Task: estimate the GGA-PBEsol result for the (111) surface of MgGa3 [No. 221] (11.9 Å film).
Answer: surface energy 0.60 J/m2

Q: What does HSE06 give for the (101) surface of CaTaGe [No. 129] (14.3 Å film) (remark: doubtful: it includes the strain energy of another functional's geometry)?
A: The surface energy is 1.71 J/m2.

Task: estimate the r2SCAN+D3(BJ)-ATM result for the (100) surface of BaNb2O6 [No. 55] (9.1 Å film).
Answer: surface energy 0.88 J/m2

Q: What does BEEF-vdW give for the (010) surface of TiAl5 [No. 65] (12.5 Å film) (remark: doubtful: it includes the strain energy of another functional's geometry)?
A: The surface energy is 1.10 J/m2.

Q: What does HSE06 give for the (11-20) surface of Sc2TeSe [P63/mmc] (7.8 Å film) (remark: doubtful: it includes the strain energy of another functional's geometry)?
A: The surface energy is 0.84 J/m2.

Task: estimate the HSE12s result for the (010) surface of FeIr5 [No. 8] (5.4 Å film) (remark: doubtful: it includes the strain energy of another functional's geometry).
Answer: surface energy 3.02 J/m2

Q: What does GGA-PBEsol give for the (100) surface of ScMnSi [P4/nmm] (3.7 Å film)?
A: The surface energy is 2.07 J/m2.

Q: What does PET-OMat-S (machine-learned potential) give for the (010) surface of orthorhombic Cr2B (7.3 Å film)?
A: The surface energy is 3.52 J/m2.

Task: estimate the r2SCAN+D3(BJ)-ATM result for the (11-20) surface of SrMgPd4Sn2 [No. 166] (6.8 Å film).
Answer: surface energy 1.14 J/m2

Q: What does LDA give for the (010) surface of AlCu [No. 11] (11.9 Å film) (remark: doubtful: it includes the strain energy of another functional's geometry)?
A: The surface energy is 1.63 J/m2.

Task: estimate the SG4 result for the (001) surface of Nb4O5 [No. 137] (4.8 Å film) (remark: doubtful: it includes the strain energy of another functional's geometry).
Answer: surface energy 2.16 J/m2

Q: What does PET-OMat-S (machine-learned potential) give for the (101) surface of ZrTa2Al4 [No. 139] (12.6 Å film)?
A: The surface energy is 1.85 J/m2.

Q: What does PET-OMat-S (machine-learned potential) give for the (010) surface of IrF4 [No. 43] (11.9 Å film)?
A: The surface energy is 0.59 J/m2.

Task: estimate the HSE06 result for the (100) surface of Y2ScGe2 [No. 127] (14.5 Å film) (remark: doubtful: it includes the strain energy of another functional's geometry).
Answer: surface energy 1.54 J/m2

Task: estimate the PET-OMat-S (machine-learned potential) result for the (001) surface of Zr2CuSi4 [No. 63] (7.3 Å film).
Answer: surface energy 1.67 J/m2

Q: What does r²SCAN give for the (110) surface of Pd5Ag3 [Fmmm] (4.5 Å film)?
A: The surface energy is 1.29 J/m2.